Calculated properties

Calculations on a short-circuited Ag(001)/BaTiO3(001)/Ag(001) capacitor with a tetragonal P4mm film (monodomain ferroelectric of 16 cation planes, TiO2 facing the bottom electrode and BaO the top, fcc Ag epitaxially strained to it, atomically sharp interfaces, up-polarized after the down state reversed spontaneously) with LDA on r2SCAN+rVV10 geometries (remark: the same calculation in HSE06 missed its lab check; carriers spilled into the film in r2SCAN+rVV10, so barriers and fields reflect a pinned band edge, not the interface) yield an electron SBH at the interface on the tail side of the polarization vector of -0.14 eV, a φ_Bn at the interface where P points from the film into the electrode of -0.10 eV, a hole barrier Φ_h at the interface with negative bound polarization charge of 1.91 eV and a depth of the valence-band maximum below the electrode Fermi level (P toward the interface) of 1.88 eV.
With LAK on r2SCAN geometries, we obtain for a Zn atom (bonded to 4 O; 3.26 Å from the defect) at an O vacancy holding one H (charge +1; as H on metal; the missing O was bonded to 2 In and 2 Zn; nearest metals Zn at 2.0 Å, Zn at 2.1 Å, In at 2.1 Å, In at 2.4 Å and Zn at 3.4 Å) in amorphous indium zinc oxide with an atomic In:Zn ratio of 1:2 (remark: such values missed their lab check; a learned potential made the glass) a C_Q(⁶⁷Zn) of 23.0 MHz.
Calculations on one Zr atom on free-standing pristine monolayer 1H-WS2 with RPBE on r2SCAN+rVV10 geometries (remark: not checked against measurements; assumes that the spin changes freely) yield a ΔE‡ for passage through the sheet, relative to the landing site of 3.91 eV.
With DFT-HSE06, we obtain for Cl_i in a-InGaZnO4 (quench rate 3 K/ps) (at a site where it rests at charge -1 as a chloride ion, with Cl bonded to Ga at 2.47 Å, In at 2.55 Å, Zn at 2.75 Å, Fermi level at the conduction band minimum, against ½Cl2) (remark: a learned potential made the glass; not checked against measurements; one site in one model; includes a lasting rearrangement of the glass) a formation energy in charge state -1 of -0.65 eV.
With RPBE, we obtain for Si on the Al site at the metastable symmetric Σ5 [001] tilt boundary with (310) boundary plane in θ-CuAl2 (one segregated atom for every 0.91 nm² of boundary) (remark: not checked against measurements) a solute-induced change in the work of separation per solute atom in the Rice-Wang model, solute staying where cleavage leaves it (negative = embrittling) of 0.18 eV.
With optB88-vdW//rev-vdW-DF2, we obtain for F* on Ni/Si-terminated NiSi(111) (remark: the same calculation in rev-vdW-DF2 missed its lab check) an adsorption energy E_ads (negative = bound) of -5.64 eV and an energy of formation from HF(g) and H2(g) of -1.84 eV.
With DFT-r2SCAN, we obtain for Co at the (10-12)[1-210] symmetric tilt grain boundary in hcp Ru (substituting on the most open Ru site, one solute atom per 0.69 nm²) (remark: this method missed its lab check) an E_seg vs. substitutional solute in bulk Ru (E_seg < 0: segregation favored) of 0.09 eV.
Calculations on a single Mn adatom at a B step (with a triangular microfacet) of Cu(111) with transition-state theory on RPBE with r2SCAN+rVV10's prefactor (remark: the same calculation in r2SCAN+rVV10 missed its lab check on barriers; only a scale, as the barrier is under 3 kT) yield a rate constant k(25 °C) per path for terrace hops of 6e+11 s⁻¹, a rate constant k(100 °C) per path for terrace hops of 7.3e+11 s⁻¹, a rate constant k(250 °C) per path for terrace hops of 9.1e+11 s⁻¹ and a rate constant k(400 °C) per path for terrace hops of 1e+12 s⁻¹.
With rev-vdW-DF2, we obtain for the surface reaction CH3CHC* → CH2CHC* + H* on the Al-terminated γ-TiAl(110) surface a C-H bond length in the transition state (breaking bond) of 1.79 Å, a rigid-slab imaginary frequency at the first-order saddle point, given as a positive number of 692 cm⁻¹, a q_Bader(ads) at the TS of -2.33 e and a ZPE correction to E_a,fwd of -0.16 eV.
With PBEsol ΔSCF on r2SCAN+rVV10 geometries, we obtain for a surface O atom (bonded to 3 Hf; 2.5 Å below the adsorbate-free surface's top heavy atom) beside reacted H2O (split into OH (on Hf) and H (on O)) on clean monoclinic HfO2(001) surface (0.95 nm⁻² coverage) (remark: its lab check passed, but had no case like this; the surface is metastable, as it has a lower form; other products may be lower) an O 1s core-electron binding energy (CEBE) from the adsorbate-free substrate's vacuum level on a scale anchored to one measured line of 535.87 eV and a ΔE_B(O 1s) relative to the substrate line of -0.31 eV.
Calculations on 12.5 cat.% Ce-doped HfO2 in the antipolar o-phase (Pbca) with the dopant atoms progressively filling adjoining cation layers perpendicular to the b direction of the ferroelectric cell (Hf28Ce4O64 supercell, zero stress) with HSE06 on r2SCAN+rVV10 geometries (remark: not checked against measurements) yield an energy relative to the polar orthorhombic Pca2_1 phase of -5.3 meV per formula unit.
Calculations on In,Nb co-doped antipolar orthorhombic Pbca Hf0.5Zr0.5O2 with 12.5% In and 12.5% Nb on the cation sites (unstressed, disorder represented by a single Hf12Zr12In4Nb4O64 quasirandom cell) with r2SCAN+rVV10 (remark: not checked against measurements) yield an energy relative to the polar orthorhombic Pca2_1 phase of -14.4 meV per formula unit.
Calculations on the neutral point defect V_Ni in NiAl (space group Pm-3m) (with pure nickel as the reservoir for the removed atom) with RPBE on rescaled r2SCAN geometries (remark: not checked against measurements) yield a defect formation enthalpy ΔH_f of 1.06 eV.
Calculations on an O atom (in Cl3GaHHfO2; bonded to H and Ga; accepting an H bond from O) of the adsorbed product of the step Ga-O-H* + HfCl4 → Ga-O-HfCl3* + HCl (earlier: GaMe3 binds at O-H and loses Me as CH4, then H2O replaces the grafted group's Me with OH, releasing CH4 (twice)) on (101) face of alpha-cristobalite SiO2 carrying 4.9 hydroxyls per square nanometre as single silanols (0.61 nm⁻² coverage) with r2SCAN+rVV10 (remark: the product may have lower forms) yield a bonded O–H distance of 0.96 Å, a bonded O–Ga distance of 1.79 Å, a H-to-acceptor distance in the hydrogen bond received from oxygen of 1.83 Å and a vertical position with respect to the top non-H surface atom prior to adsorption of 1.6 Å.
Calculations on aqueous [Ru(NH3)3(OH)(H2O)2]⁺ (octahedral, singlet) with B3LYP-D4/C-PCM with no outer waters yield a distance from the most positive H to its bonded O atom of 0.970 Å, a zero-point vibrational energy of 470.0 kJ/mol and a Ru coordination number of 6.
Calculations on HCOOH(ads) → HCOO(ads) + H(ads) on Mo(110) at a Br precoverage of 5.3 nm⁻² (slab cell with a surface area of 1.12 nm²) with harmonic transition-state theory on RPBE//rev-vdW-DF2 (remark: the layer rearranges into a higher form than its reference, and a lower one may exist) yield a common logarithm of the rate constant of the back reaction in s⁻¹ per site, at 300 °C and unit coverages of 1.4.